DFT results

| formula | space group | case | method | density of states within about 0.4 eV of the Fermi level [states/eV per atom] |
|---|---|---|---|---|
| Cr23C6 | Fm-3m | S on the C site, 1/6 substitution | HSE06 | 0.521 |